{"compound": "Y5TaMo2O16", "space_group": "P2/c", "method": "r²SCAN", "formation enthalpy [eV per atom]": -3.27}
{"compound": "ordered Na0.5Li0.5CuSn2Te2Se", "space_group": "P3m1, trigonal", "method": "HSE06", "formation enthalpy [eV per atom]": -0.47}